Calculated properties

crystal  symmetry  case  theory  result
Li7O2BrCl2  I4/mmm  -  r²SCAN, harmonic  r2SCAN frequency of the lowest optical mode at Γ (negative values denote imaginary frequencies) 86 cm⁻¹; max. phonon frequency at q = 0 (r2SCAN, without NAC) 606 cm⁻¹; lowest cell-doubling phonon frequency (r2SCAN, negative if imaginary) 46 cm⁻¹; largest-magnitude imaginary frequency in the r2SCAN phonon spectrum (shown as negative, 0 if none) 0 cm⁻¹; upper limit of the r2SCAN phonon spectrum 624 cm⁻¹; mode-averaged phonon frequency ω_avg from the r2SCAN meta-GGA 285 cm⁻¹
ScTi2N3  C2/m  element: Ti  r²SCAN, harmonic  r2SCAN frequency of the lowest optical mode at Γ (negative values denote imaginary frequencies) 149 cm⁻¹; max. phonon frequency at q = 0 (r2SCAN, without NAC) 637 cm⁻¹; lowest cell-doubling phonon frequency (r2SCAN, negative if imaginary) 121 cm⁻¹; largest-magnitude imaginary frequency in the r2SCAN phonon spectrum (shown as negative, 0 if none) 0 cm⁻¹; upper limit of the r2SCAN phonon spectrum 637 cm⁻¹; mode-averaged phonon frequency ω_avg from the r2SCAN meta-GGA 396 cm⁻¹
InEu3O  Pm-3m  -  r²SCAN, harmonic  r2SCAN frequency of the lowest optical mode at Γ (negative values denote imaginary frequencies) 62 cm⁻¹; max. phonon frequency at q = 0 (r2SCAN, without NAC) 237 cm⁻¹; lowest cell-doubling phonon frequency (r2SCAN, negative if imaginary) 9 cm⁻¹; largest-magnitude imaginary frequency in the r2SCAN phonon spectrum (shown as negative, 0 if none) 0 cm⁻¹; upper limit of the r2SCAN phonon spectrum 316 cm⁻¹; mode-averaged phonon frequency ω_avg from the r2SCAN meta-GGA 118 cm⁻¹
BaCaO4  P-1  -  r²SCAN, harmonic  r2SCAN frequency of the lowest optical mode at Γ (negative values denote imaginary frequencies) 97 cm⁻¹; max. phonon frequency at q = 0 (r2SCAN, without NAC) 929 cm⁻¹; lowest cell-doubling phonon frequency (r2SCAN, negative if imaginary) -113 cm⁻¹; largest-magnitude imaginary frequency in the r2SCAN phonon spectrum (shown as negative, 0 if none) -113 cm⁻¹; upper limit of the r2SCAN phonon spectrum 930 cm⁻¹
PaSbO5  C2/c  -  r²SCAN, harmonic  r2SCAN frequency of the lowest optical mode at Γ (negative values denote imaginary frequencies) 87 cm⁻¹; max. phonon frequency at q = 0 (r2SCAN, without NAC) 833 cm⁻¹; lowest cell-doubling phonon frequency (r2SCAN, negative if imaginary) 60 cm⁻¹; largest-magnitude imaginary frequency in the r2SCAN phonon spectrum (shown as negative, 0 if none) 0 cm⁻¹; upper limit of the r2SCAN phonon spectrum 903 cm⁻¹; mode-averaged phonon frequency ω_avg from the r2SCAN meta-GGA 355 cm⁻¹
HfLuN2  R-3m  -  r²SCAN, harmonic  r2SCAN frequency of the lowest optical mode at Γ (negative values denote imaginary frequencies) 119 cm⁻¹; max. phonon frequency at q = 0 (r2SCAN, without NAC) 574 cm⁻¹; lowest cell-doubling phonon frequency (r2SCAN, negative if imaginary) 91 cm⁻¹; largest-magnitude imaginary frequency in the r2SCAN phonon spectrum (shown as negative, 0 if none) 0 cm⁻¹; upper limit of the r2SCAN phonon spectrum 574 cm⁻¹; mode-averaged phonon frequency ω_avg from the r2SCAN meta-GGA 319 cm⁻¹
211 MAX phase AlV2C  -  element: Al  r²SCAN, harmonic  r2SCAN frequency of the lowest optical mode at Γ (negative values denote imaginary frequencies) 112 cm⁻¹; max. phonon frequency at q = 0 (r2SCAN, without NAC) 700 cm⁻¹; lowest cell-doubling phonon frequency (r2SCAN, negative if imaginary) 69 cm⁻¹; largest-magnitude imaginary frequency in the r2SCAN phonon spectrum (shown as negative, 0 if none) 0 cm⁻¹; upper limit of the r2SCAN phonon spectrum 726 cm⁻¹; mode-averaged phonon frequency ω_avg from the r2SCAN meta-GGA 376 cm⁻¹
NiAs-type TiSb  P63/mmc  -  r²SCAN, harmonic  r2SCAN frequency of the lowest optical mode at Γ (negative values denote imaginary frequencies) 140 cm⁻¹; max. phonon frequency at q = 0 (r2SCAN, without NAC) 243 cm⁻¹; lowest cell-doubling phonon frequency (r2SCAN, negative if imaginary) 50 cm⁻¹; largest-magnitude imaginary frequency in the r2SCAN phonon spectrum (shown as negative, 0 if none) 0 cm⁻¹; upper limit of the r2SCAN phonon spectrum 248 cm⁻¹; mode-averaged phonon frequency ω_avg from the r2SCAN meta-GGA 165 cm⁻¹
Y2Ge3  P-1  -  r²SCAN, harmonic  r2SCAN frequency of the lowest optical mode at Γ (negative values denote imaginary frequencies) 67 cm⁻¹; max. phonon frequency at q = 0 (r2SCAN, without NAC) 240 cm⁻¹; lowest cell-doubling phonon frequency (r2SCAN, negative if imaginary) 33 cm⁻¹; largest-magnitude imaginary frequency in the r2SCAN phonon spectrum (shown as negative, 0 if none) 0 cm⁻¹; upper limit of the r2SCAN phonon spectrum 242 cm⁻¹; mode-averaged phonon frequency ω_avg from the r2SCAN meta-GGA 143 cm⁻¹
ThGe2  Cmcm  -  r²SCAN, harmonic  r2SCAN frequency of the lowest optical mode at Γ (negative values denote imaginary frequencies) -54 cm⁻¹; max. phonon frequency at q = 0 (r2SCAN, without NAC) 214 cm⁻¹; lowest cell-doubling phonon frequency (r2SCAN, negative if imaginary) -71 cm⁻¹; largest-magnitude imaginary frequency in the r2SCAN phonon spectrum (shown as negative, 0 if none) -71 cm⁻¹; upper limit of the r2SCAN phonon spectrum 223 cm⁻¹
NbCs2F6  P-3m1  -  harmonic phonons (r²SCAN, with PBEsol+U's Born charges)  r2SCAN frequency of the lowest optical mode at Γ (negative values denote imaginary frequencies) 60 cm⁻¹; max. phonon frequency at q = 0 (r2SCAN, without NAC) 580 cm⁻¹; lowest cell-doubling phonon frequency (r2SCAN, negative if imaginary) 40 cm⁻¹; largest-magnitude imaginary frequency in the r2SCAN phonon spectrum (shown as negative, 0 if none) 0 cm⁻¹; upper limit of the r2SCAN phonon spectrum 587 cm⁻¹; mode-averaged phonon frequency ω_avg from the r2SCAN meta-GGA 202 cm⁻¹
scheelite-type ReNaO4  -  -  r²SCAN+rVV10, harmonic  r2SCAN frequency of the lowest optical mode at Γ (negative values denote imaginary frequencies) 83 cm⁻¹; max. phonon frequency at q = 0 (r2SCAN, without NAC) 992 cm⁻¹; lowest cell-doubling phonon frequency (r2SCAN, negative if imaginary) 43 cm⁻¹; largest-magnitude imaginary frequency in the r2SCAN phonon spectrum (shown as negative, 0 if none) 0 cm⁻¹; upper limit of the r2SCAN phonon spectrum 993 cm⁻¹; mode-averaged phonon frequency ω_avg from the r2SCAN meta-GGA 374 cm⁻¹
spinel MgRh2O4  Fd-3m  -  r²SCAN, harmonic  r2SCAN frequency of the lowest optical mode at Γ (negative values denote imaginary frequencies) 178 cm⁻¹; max. phonon frequency at q = 0 (r2SCAN, without NAC) 622 cm⁻¹; lowest cell-doubling phonon frequency (r2SCAN, negative if imaginary) 93 cm⁻¹; largest-magnitude imaginary frequency in the r2SCAN phonon spectrum (shown as negative, 0 if none) 0 cm⁻¹; upper limit of the r2SCAN phonon spectrum 645 cm⁻¹; mode-averaged phonon frequency ω_avg from the r2SCAN meta-GGA 399 cm⁻¹
MoZn  Fd-3m  -  r²SCAN, harmonic  r2SCAN frequency of the lowest optical mode at Γ (negative values denote imaginary frequencies) 76 cm⁻¹; max. phonon frequency at q = 0 (r2SCAN, without NAC) 310 cm⁻¹; lowest cell-doubling phonon frequency (r2SCAN, negative if imaginary) 48 cm⁻¹; largest-magnitude imaginary frequency in the r2SCAN phonon spectrum (shown as negative, 0 if none) 0 cm⁻¹; upper limit of the r2SCAN phonon spectrum 319 cm⁻¹; mode-averaged phonon frequency ω_avg from the r2SCAN meta-GGA 170 cm⁻¹
AuKO  I4/mmm  -  r²SCAN, harmonic  r2SCAN frequency of the lowest optical mode at Γ (negative values denote imaginary frequencies) 39 cm⁻¹; max. phonon frequency at q = 0 (r2SCAN, without NAC) 555 cm⁻¹; lowest cell-doubling phonon frequency (r2SCAN, negative if imaginary) 26 cm⁻¹; largest-magnitude imaginary frequency in the r2SCAN phonon spectrum (shown as negative, 0 if none) 0 cm⁻¹; upper limit of the r2SCAN phonon spectrum 569 cm⁻¹; mode-averaged phonon frequency ω_avg from the r2SCAN meta-GGA 214 cm⁻¹
ThHgN  P21/m  -  r²SCAN, harmonic  r2SCAN frequency of the lowest optical mode at Γ (negative values denote imaginary frequencies) 42 cm⁻¹; max. phonon frequency at q = 0 (r2SCAN, without NAC) 530 cm⁻¹; lowest cell-doubling phonon frequency (r2SCAN, negative if imaginary) 18 cm⁻¹; upper limit of the r2SCAN phonon spectrum 644 cm⁻¹
orthorhombic Sr2SiO4  -  -  r²SCAN, harmonic  r2SCAN frequency of the lowest optical mode at Γ (negative values denote imaginary frequencies) -58 cm⁻¹; max. phonon frequency at q = 0 (r2SCAN, without NAC) 978 cm⁻¹; lowest cell-doubling phonon frequency (r2SCAN, negative if imaginary) -61 cm⁻¹; largest-magnitude imaginary frequency in the r2SCAN phonon spectrum (shown as negative, 0 if none) -61 cm⁻¹; upper limit of the r2SCAN phonon spectrum 1033 cm⁻¹
Au2SrBa4O8  I4/mmm  -  r²SCAN, harmonic  r2SCAN frequency of the lowest optical mode at Γ (negative values denote imaginary frequencies) 47 cm⁻¹; max. phonon frequency at q = 0 (r2SCAN, without NAC) 549 cm⁻¹; lowest cell-doubling phonon frequency (r2SCAN, negative if imaginary) -38 cm⁻¹; largest-magnitude imaginary frequency in the r2SCAN phonon spectrum (shown as negative, 0 if none) -38 cm⁻¹; upper limit of the r2SCAN phonon spectrum 572 cm⁻¹
Al3AgAs2Te2  P-4m2  -  r²SCAN, harmonic  r2SCAN frequency of the lowest optical mode at Γ (negative values denote imaginary frequencies) 34 cm⁻¹; max. phonon frequency at q = 0 (r2SCAN, without NAC) 377 cm⁻¹; lowest cell-doubling phonon frequency (r2SCAN, negative if imaginary) 23 cm⁻¹; largest-magnitude imaginary frequency in the r2SCAN phonon spectrum (shown as negative, 0 if none) 0 cm⁻¹; upper limit of the r2SCAN phonon spectrum 378 cm⁻¹; mode-averaged phonon frequency ω_avg from the r2SCAN meta-GGA 188 cm⁻¹
Cu2YTe3  C2/m  element: Cu  r²SCAN+rVV10, harmonic  r2SCAN frequency of the lowest optical mode at Γ (negative values denote imaginary frequencies) 37 cm⁻¹; max. phonon frequency at q = 0 (r2SCAN, without NAC) 198 cm⁻¹; lowest cell-doubling phonon frequency (r2SCAN, negative if imaginary) 16 cm⁻¹; largest-magnitude imaginary frequency in the r2SCAN phonon spectrum (shown as negative, 0 if none) 0 cm⁻¹; upper limit of the r2SCAN phonon spectrum 201 cm⁻¹; mode-averaged phonon frequency ω_avg from the r2SCAN meta-GGA 119 cm⁻¹
Ga16InZr31  Fmm2  -  r²SCAN, harmonic  r2SCAN frequency of the lowest optical mode at Γ (negative values denote imaginary frequencies) 67 cm⁻¹; max. phonon frequency at q = 0 (r2SCAN, without NAC) 233 cm⁻¹; lowest cell-doubling phonon frequency (r2SCAN, negative if imaginary) 55 cm⁻¹; largest-magnitude imaginary frequency in the r2SCAN phonon spectrum (shown as negative, 0 if none) 0 cm⁻¹; upper limit of the r2SCAN phonon spectrum 233 cm⁻¹; mode-averaged phonon frequency ω_avg from the r2SCAN meta-GGA 150 cm⁻¹
FeSi-type RuSi  P213  -  r²SCAN, harmonic  r2SCAN frequency of the lowest optical mode at Γ (negative values denote imaginary frequencies) 166 cm⁻¹; max. phonon frequency at q = 0 (r2SCAN, without NAC) 446 cm⁻¹; lowest cell-doubling phonon frequency (r2SCAN, negative if imaginary) 119 cm⁻¹; largest-magnitude imaginary frequency in the r2SCAN phonon spectrum (shown as negative, 0 if none) 0 cm⁻¹; upper limit of the r2SCAN phonon spectrum 481 cm⁻¹; mode-averaged phonon frequency ω_avg from the r2SCAN meta-GGA 271 cm⁻¹
ZrSr16Ge15O48  Fm-3m  -  r²SCAN, harmonic  r2SCAN frequency of the lowest optical mode at Γ (negative values denote imaginary frequencies) 26 cm⁻¹; max. phonon frequency at q = 0 (r2SCAN, without NAC) 892 cm⁻¹; lowest cell-doubling phonon frequency (r2SCAN, negative if imaginary) 53 cm⁻¹; largest-magnitude imaginary frequency in the r2SCAN phonon spectrum (shown as negative, 0 if none) 0 cm⁻¹; upper limit of the r2SCAN phonon spectrum 892 cm⁻¹; mode-averaged phonon frequency ω_avg from the r2SCAN meta-GGA 330 cm⁻¹
Zn3Ta  Pm-3m  -  r²SCAN, harmonic  r2SCAN frequency of the lowest optical mode at Γ (negative values denote imaginary frequencies) 141 cm⁻¹; max. phonon frequency at q = 0 (r2SCAN, without NAC) 224 cm⁻¹; lowest cell-doubling phonon frequency (r2SCAN, negative if imaginary) 85 cm⁻¹; largest-magnitude imaginary frequency in the r2SCAN phonon spectrum (shown as negative, 0 if none) 0 cm⁻¹; upper limit of the r2SCAN phonon spectrum 236 cm⁻¹; mode-averaged phonon frequency ω_avg from the r2SCAN meta-GGA 156 cm⁻¹